Formula	Space group	Functional	Volume per atom [Å³/atom]
double perovskite Ba₂CdWO₆	Fm3̄m	HSEsol	14.2
InBiO₄	Cmcm	r²SCAN	15.2
SrSiSn₃	Fmm2	PET-OMAD-S (machine-learned potential)	27.4
Cs₂Na₂SeTe	P4mm	WC	35.9
Mo₂RuNi	P4/mmm	revTPSS	13.6
W₄Mo₃	R3m	r²SCAN	15.8
HfNbSnC	P-3m1	SevenNet-l3i5 (machine-learned potential)	16.9
As₄Se₃Te₃	Cm	rVV10	27.1
La₂Ni	I4/mcm	MS0	26.2
MgCd4Se5	I-4	PET-OMAD-S+D3(BJ) (machine-learned potential)	26.8
AgCuSn	P6̄m2	r2SCAN-L	18.7
Zr3IrRhNiAl3	P-6	HSE06	16.7
Ag₂ZnGeSe₄	I4̄2m	PET-OMAD-S (machine-learned potential)	24.2
HgSnBiAs	I2₁2₁2₁	PET-OMAD-S (machine-learned potential)	32.3
SrPdRuGe₂	I4̄m2	r²SCAN	19.4
MnTiF₆	R3̄	r2SCAN+rVV10	12.8